## LaPdP (I41md)
r2SCAN meta-GGA results
mean interband ε2 from 800 to 2500 nm: 14